[HISS] AuBaZn3 in I4mm (remark: doubtful: it relaxed to a cell whose proportions differ from the given one's by over 8%): density of states within about 0.2 eV of the Fermi level = 0.444 states/eV per atom